Simulation summary

With rev-vdW-DF2//r²SCAN+rVV10, we obtain for the reaction O-TaCl4* + H2 → O-TaHCl3* + HCl (co-reactant's ligand exchange; following O-H* + TaCl5 → O-TaCl4* + HCl; the grafted Ta is bonded to one O and one OH of the surface) on (101) surface of α-cristobalite SiO2 with 4.9 Q³ silanols per nm² (1.63 nm² supercell) (remark: not checked against measurements) a ΔE_ads of the pre-reaction complex (negative when bound) of -0.10 eV, an overall reaction energy ΔE (isolated reactants → isolated products) of 1.42 eV, a reaction energy at the best site found, after byproduct desorption and relative to the separated reactants of 1.27 eV, a reaction energy ΔE from non-interacting reactants to adsorbed products, desorption not included of 1.17 eV and an energy of desorption of the volatile reaction product of 0.25 eV.
With transition-state theory on r²SCAN+rVV10, we obtain for the reaction N-AlMe(OiPr)* + N2H4 → N-Al(OiPr)(NHNH2)* + CH4 (co-reactant's ligand exchange; following N-H* + AlMe2(OiPr) → N-AlMe(OiPr)* + CH4; the grafted Al is bonded to one N and one NH2 of the surface) on AlN(10-10) with full NH2 coverage of the surface Al sites and full H coverage of the surface N sites (one per site) (0.93 nm² surface cell) (remark: this method missed its lab check on barriers; a higher saddle may lie on the way; a lower path may exist) a base-10 logarithm of the per-site rate (s⁻¹, per free site) of barrier crossing from the gas at 1 Torr and 100 °C of -11.7, a base-10 logarithm of the per-site rate (s⁻¹, per free site) of barrier crossing from the gas at 1 Torr and 200 °C of -8.8, a base-10 logarithm of the per-site rate (s⁻¹, per free site) of barrier crossing from the gas at 1 Torr and 300 °C of -6.8, a base-10 logarithm of the per-site rate (s⁻¹, per free site) of barrier crossing from the gas at 1 Torr and 400 °C of -5.4, a lg(k/s⁻¹), adsorbed state → TS, at 100 °C of -7.8 and a lg(k/s⁻¹), adsorbed state → TS, at 200 °C of -3.5.